First-principles data

According to PBEsol at r2SCAN's lattice, N at the O position paired with N at the O position in ordered Hf0.5Zr0.5O2 [Pc] (polar orthorhombic phase, Hf–Zr alternating (001) planes, charge +3, O sites of coordination 3 and 4, C1-symmetric) has a N–N bond length at the defect of 1.179 Å. According to r2SCAN+rVV10, an N atom (in a molecule with no bond to the surface; bonded to N and C) of intact adsorbed benzotriazole on α-cristobalite SiO2(101) with OSiMe3 and OH coverages of 2.4 and 2.4 nm⁻² (at a coverage of 0.61/nm²) (remark: one of several forms of this termination) has a bond length d(N-N) of 1.29 Å, a N-C bond distance of 1.37 Å and a vertical offset Δz from the highest non-H atom of the pre-adsorption surface of 0.0 Å.